Crystal & Symmetry & Case & Functional & Result \\
\hline
Hf3Zr3CoSb2 & P-62m & - & HSE06 & mean density of states in a window of roughly ±0.4 eV centred on E$_{F}$ 0.525 states/eV per atom; VRH shear modulus G 82.81 GPa; Young's modulus E in the Hill approximation 205.2 GPa; stiffness matrix element C11 235.3 GPa; stiffness matrix element C12 86.01 GPa; stiffness matrix element C13 80.72 GPa \\
rhombohedral Au$_{8}$AgZn$_{6}$ & R$\bar{3}$, #148 & - & HSE06 & mean density of states in a window of roughly ±0.4 eV centred on E$_{F}$ 0.238 states/eV per atom \\
Mo2RhPt & P4/mmm & neutral Pt-on-Rh antisite, 32-atom cell & rev-vdW-DF2 & mean density of states in a window of roughly ±0.4 eV centred on E$_{F}$ 0.780 states/eV per atom \\
orthorhombic RuAgSn$_{4}$ & Fmmm, #69 & - & HSE06 & mean density of states in a window of roughly ±0.4 eV centred on E$_{F}$ 0.300 states/eV per atom \\